Formula & Symmetry & Case & Functional & Remark & Result \\
\hline
Ti$_3$CuAl$_2$ & P4/mmm & - & PBEsol & - & resistivity times mean free path, ρλ (in the basal plane) 10.50 10⁻¹⁶ Ω m²; resistivity times mean free path, ρλ (along c) 18.00 10⁻¹⁶ Ω m²; Poisson's ratio (Hill average) 0.277; longitudinal speed of sound in a polycrystal 6.712 km/s; transverse speed of sound in a polycrystal 3.728 km/s; elastic Debye temperature 500.6 K \\
B4PAsSb2 & Pmm2 & at 12 GPa & r²SCAN+D4 & - & calculated band gap 0.2 eV \\
BaZnGa & P$\bar{6}$m2 & - & SevenNet-l3i5 (machine-learned potential) & - & volume 30 Å³/atom \\
W$_3$Ta & Ama2 & - & HISS+SOC & doubtful & density of states within about 0.2 eV of the Fermi level 0.566 states/eV per atom \\